## ordered CdS₀.₅Se₀.₅ in P3m1, Sb atom occupying a Se lattice site (Sb_Se) (site 1 of 3), 1 in 9
r2SCAN results
remark: doubtful: the moment doesn't fit the electron count, so bands are partly filled on this k-mesh
net spin moment of the cell: 0.556 μB
largest spin moment on one atom: 0.136 μB

## Sn₂SbCl(11-20) surface in R-3m, 6.7 Å film
PET-OMAD-S (machine-learned potential) results
surface energy: 0.51 J/m²

## MnSb2F12, Sn substituting for Sb in a sheet, 25% Sn
PBEsol+U results
net spin moment of the cell: 9 μB
largest spin moment on one atom: 4.656 μB

## Cd₂ZnCl₆ in P-3m1, Ga atom occupying a Cd lattice site (Ga_Cd), 25% Ga
LDA results
remark: doubtful
net spin moment of the cell: 0.472 μB
largest spin moment on one atom: 0.153 μB